{"compound": "cubic Ba2 Er1 O6 Sb1", "space_group": "No. 225", "system": "wavelength: 420", "method": "HSE06 with independent particles", "HSE06 absorption coefficient at 420 nm [per μm]": 0, "independent-particle optical dielectric constant from the HSE06 band structure": 3.62, "Vd (HSE06 bands)": 51.5}